{"formula": "K2Au3", "sg": "P3_121, trigonal", "xc": "r2SCAN meta-GGA", "density [g/cm³]": 8.26, "cohesive energy [eV/atom]": 2.67, "states at Fermi level [per eV per atom]": 0.307}
{"formula": "Co2BeSi2", "sg": "P-4c2, tetragonal", "xc": "r2SCAN meta-GGA", "density [g/cm³]": 5.60, "cohesive energy [eV/atom]": 4.75, "states at Fermi level [per eV per atom]": 0.076}
{"formula": "Pt2B", "sg": "P6_3/mmc, hexagonal", "xc": "r2SCAN meta-GGA", "density [g/cm³]": 17.36, "energy above competing phases [meV/atom]": 91, "cohesive energy [eV/atom]": 6.04, "states at Fermi level [per eV per atom]": 0.60}
{"formula": "Rb2CuBeCl6", "sg": "P21/m", "xc": "r²SCAN+rVV10", "density [g/cm³]": 2.63, "energy above competing phases [meV/atom]": 89, "cohesive energy [eV/atom]": 3.40}
{"formula": "LiGaSn", "sg": "P6_3mc, hexagonal", "xc": "r2SCAN meta-GGA", "density [g/cm³]": 5.10, "energy above competing phases [meV/atom]": 39, "cohesive energy [eV/atom]": 2.83, "states at Fermi level [per eV per atom]": 0.099}
{"formula": "iron orthovanadate", "sg": "I-4, tetragonal", "lab value": "FeVO4 (P-1): density 3650 kg/m³", "xc": "r²SCAN+U", "density [g/cm³]": 2.17}
{"formula": "mercuric bromoiodide", "sg": "Cmc2_1, orthorhombic", "xc": "rev-vdW-DF2", "density [g/cm³]": 6.23}
{"formula": "W2Co3Si", "sg": "P63/mmc", "xc": "r2SCAN meta-GGA", "density [g/cm³]": 13.41, "cohesive energy [eV/atom]": 5.97, "states at Fermi level [per eV per atom]": 0.89}
{"formula": "Na5Fe3O8", "sg": "C2/m", "xc": "r2SCAN meta-GGA", "density [g/cm³]": 4.04, "energy above competing phases [meV/atom]": 58, "cohesive energy [eV/atom]": 4.28}
{"formula": "NiV(OH)6", "sg": "P1", "xc": "r²SCAN+U+rVV10", "density [g/cm³]": 3.53, "energy above competing phases [meV/atom]": 28}
{"formula": "NaRh6Si4", "sg": "P-6m2, hexagonal", "xc": "r2SCAN meta-GGA", "density [g/cm³]": 8.02, "energy above competing phases [meV/atom]": -8, "cohesive energy [eV/atom]": 5.55, "states at Fermi level [per eV per atom]": 0.33}
{"formula": "LuFe6Ge6", "sg": "P6/mmm, hexagonal", "xc": "DFT (PBE)", "density [g/cm³]": 8.67, "energy above competing phases [meV/atom]": -36, "cohesive energy [eV/atom]": 4.58, "states at Fermi level [per eV per atom]": 0.81}
{"formula": "GaPO4", "sg": "C2/m", "lab value": "GaPO4 (α-quartz homeotype, P3121): density 3.57 g/cm³ (single crystal, 298 K)", "xc": "DFT (PBE)", "density [g/cm³]": 4.35, "energy above competing phases [meV/atom]": 141, "cohesive energy [eV/atom]": 5.06}
{"formula": "NaBaF3", "sg": "Pm-3m, cubic", "xc": "DFT (PBE)", "density [g/cm³]": 4.63, "energy above competing phases [meV/atom]": 153, "cohesive energy [eV/atom]": 4.56}
{"formula": "Zr3Ni3Sb4", "sg": "I-43d, cubic", "xc": "r²SCAN+rVV10", "density [g/cm³]": 8.36, "energy above competing phases [meV/atom]": -5, "cohesive energy [eV/atom]": 5.12}
{"formula": "MgSn(OH)6", "sg": "R3, rhombohedral", "lab value": "MgSn(OH)6 (schoenfliesite, Pn-3): density 3.483 g/cm³ (X-ray density from cell)", "xc": "r²SCAN+U+rVV10", "density [g/cm³]": 3.52}
{"formula": "MnNiSn4", "sg": "I4/mcm", "xc": "r²SCAN+rVV10", "density [g/cm³]": 8.06, "energy above competing phases [meV/atom]": 92, "cohesive energy [eV/atom]": 3.72, "states at Fermi level [per eV per atom]": 0.37}
{"formula": "Ca2CrSbO6", "sg": "P-31c, trigonal", "xc": "r²SCAN+U", "density [g/cm³]": 4.65, "energy above competing phases [meV/atom]": 38}
{"formula": "LiCu2F6", "sg": "P4_2/mnm, tetragonal", "xc": "r2SCAN meta-GGA", "density [g/cm³]": 4.35, "energy above competing phases [meV/atom]": -28, "cohesive energy [eV/atom]": 3.73}
{"formula": "AgFeF3", "sg": "Cmcm, orthorhombic", "xc": "r²SCAN+U", "density [g/cm³]": 5.75, "energy above competing phases [meV/atom]": 125}
{"formula": "LiBeBrCl2", "sg": "Cmc2_1, orthorhombic", "xc": "DFT (PBE)", "density [g/cm³]": 2.31, "cohesive energy [eV/atom]": 3.41}
{"formula": "chromium oxide bromide", "sg": "Pmmn, orthorhombic", "xc": "r²SCAN+rVV10", "density [g/cm³]": 4.73, "energy above competing phases [meV/atom]": 63, "cohesive energy [eV/atom]": 4.49}
{"formula": "HfPt3B2", "sg": "P6/mmm", "xc": "r2SCAN meta-GGA", "density [g/cm³]": 16.12, "energy above competing phases [meV/atom]": 432, "cohesive energy [eV/atom]": 6.30, "states at Fermi level [per eV per atom]": 0.65}
{"formula": "K2YCuSb2", "sg": "P-4m2, tetragonal", "xc": "r2SCAN meta-GGA", "density [g/cm³]": 4.11, "cohesive energy [eV/atom]": 3.16}
{"formula": "RbLi3BeO3", "sg": "P2_1, monoclinic", "xc": "r2SCAN meta-GGA", "density [g/cm³]": 3.14, "energy above competing phases [meV/atom]": 18, "cohesive energy [eV/atom]": 4.32}
{"formula": "rock-salt NbC", "sg": "Fm-3m", "lab value": "density 7.8 g/cm³ (face-centred cubic), cohesive energy 1570 kJ/mol (B1)", "xc": "r2SCAN meta-GGA", "density [g/cm³]": 7.74, "cohesive energy [eV/atom]": 7.66, "states at Fermi level [per eV per atom]": 0.35}
{"formula": "AgCuF6", "sg": "R-3, rhombohedral", "xc": "r²SCAN+rVV10", "density [g/cm³]": 4.96, "energy above competing phases [meV/atom]": -2, "cohesive energy [eV/atom]": 3.02}
{"formula": "CeSc4GaAl4", "sg": "R-3m, rhombohedral", "xc": "r2SCAN meta-GGA", "density [g/cm³]": 4.06, "energy above competing phases [meV/atom]": 77, "cohesive energy [eV/atom]": 4.17, "states at Fermi level [per eV per atom]": 0.41}
{"formula": "TiVAl6", "sg": "P4/mmm, tetragonal", "xc": "DFT (PBE)", "density [g/cm³]": 3.53, "energy above competing phases [meV/atom]": 2, "cohesive energy [eV/atom]": 4.25, "states at Fermi level [per eV per atom]": 0.35}
{"formula": "lanarkite-type Pb2O(SeO4)", "xc": "r2SCAN meta-GGA", "density [g/cm³]": 7.15, "energy above competing phases [meV/atom]": -15, "cohesive energy [eV/atom]": 3.89}
{"formula": "KAuTe", "sg": "P6_3/mmc, hexagonal", "xc": "HSE06 hybrid DFT", "density [g/cm³]": 6.30}
{"formula": "cubic perovskite cesium cadmium tribromide", "sg": "Pm-3m, cubic", "lab value": "CsCdBr3 (hexagonal, P63/mmc): density 4.77 g/cm³", "xc": "r²SCAN+rVV10", "density [g/cm³]": 4.86, "cohesive energy [eV/atom]": 2.79}